| compound | space group | system | theory | adsorption energy of F by r2SCAN [eV] |
|---|---|---|---|---|
| TiHg | P4/nmm | (001) slab, slab: large | DFT (r2SCAN) | -0.14 |
| NiCo3Sn6Te6 | R-3 | (10-11) slab, slab: large | DFT (r2SCAN) | -0.93 |
| Ta4Co3Au2 | I4/mmm | (001) slab | DFT (r2SCAN) | -2.21 |
| Cu3SbTe | P4/nmm | (001) slab, slab: large | DFT (r2SCAN) | 0.95 |
| Ni3Pt8Cu | C2/m | (11-1) slab | DFT (r2SCAN) | -0.16 |
| Ni2SbTe2 | P63/mmc | (0001) slab, slab: large | DFT (r2SCAN) | 0.96 |
| Zr4Au2C3 | R-3m | (0001) slab | DFT (r2SCAN) | -0.27 |
| Ti3Au2Al4 | I4/mmm | (001) slab, slab: large | DFT (r2SCAN) | 0.69 |